{"formula": "tetragonal Ti3Zn5", "sg": "P4/mmm", "xc": "GGA-PBEsol", "average volume per atom [Å³/atom]": 14.5}
{"formula": "monoclinic TaSbO5", "sg": "Pm", "xc": "GGA-PBE", "remark": "doubtful", "hole effective mass (harmonic mean over directions) [m_e]": 2.181}
{"formula": "MnFeCo3Ni3", "sg": "P-4m2", "case": "-3% biaxial strain in the (001) plane, other dimensions held", "xc": "GGA-PBEsol", "N(E) within ~0.2 eV of E_F [states/eV per atom]": 1.222, "spin polarisation near the Fermi level [%]": 10.49, "largest local magnetic moment (spin contribution) [μ_B]": 2.443, "strain energy [meV per atom]": 28.79, "average in-plane normal stress (+ tensile, − compressive) [GPa]": -15.57}
{"formula": "cubic Li2AuSb", "sg": "F-43m", "case": "+1.6% uniaxial strain parallel to [111]", "xc": "GGA-PBE", "N(E) within ~0.2 eV of E_F [states/eV per atom]": 0.086}
{"formula": "cubic HfAg3C", "sg": "Pm-3m", "xc": "LDA", "bulk modulus B [GPa]": 160}
{"formula": "monoclinic PdCrO2", "sg": "C2/m", "case": "-2.25% isotropic strain within the (010) plane", "xc": "GGA-PBE", "average volume per atom [Å³/atom]": 11.1}
{"formula": "orthorhombic ordered Hf0.75Ti0.25O2", "sg": "Cmmm", "xc": "GGA-PBE", "ΔE_f [eV per atom]": -3.20}
{"formula": "AgGaSSe", "case": "2D slab, with the lattice vectors of InGaSSe", "xc": "LDA", "remark": "doubtful", "work function [eV]": 5.50}
{"formula": "trigonal YScAlN3", "sg": "P3m1", "xc": "GGA-PBE", "mass density [g/cm3]": 4.858, "average nearest-neighbour interatomic distance [Å]": 2.230, "a [Å]": 3.209, "c [Å]": 7.774, "average of the 6 shortest interatomic distances from the Al site [Å]": 2.167}
{"formula": "orthorhombic ZnMn2O4", "sg": "Imma", "case": "+1% isotropic strain within the (001) plane", "xc": "GGA-PBE", "longest O bond length in the first coordination shell [Å]": 2.189}
{"formula": "monoclinic SnCdZn4O6", "sg": "Cm", "xc": "GGA-PBE", "remark": "doubtful: the gap is so narrow that the bands may be inverted", "hole effective mass (harmonic mean over directions) [m_e]": 1.783}
{"formula": "cubic Mg4Ag3Au", "sg": "Im-3m", "xc": "rSCAN", "average volume per atom [Å³/atom]": 17.8}
{"formula": "trigonal Pb2ZnS2Se", "sg": "P3m1", "xc": "GGA-PBEsol", "remark": "doubtful", "CBM effective mass [m_e]": 0.29}
{"formula": "corundum-type In2O3", "sg": "R-3c", "case": "+1.5% [1-100]/[0001] shear strain", "xc": "HSE06@PBE", "computed lowest direct bandgap [eV]": 2.676, "experiment": "unstrained In2O3 (cubic, Ia-3): band gap 2.8 eV"}
{"formula": "monoclinic Fe3CoPt4", "sg": "C2/m", "case": "+1% uniaxial strain parallel to [001]", "xc": "PET-OMat-S (machine-learned potential)", "strain energy [meV per atom]": 1.096, "longitudinal stress in uniaxial tension (+) or compression (−) [GPa]": 2.481}
{"formula": "ordered GaSe0.5S0.5", "case": "2D slab, strained +1.5% along both in-plane axes", "xc": "GGA-PBEsol", "remark": "doubtful", "CBM depth below vacuum [eV]": 3.94}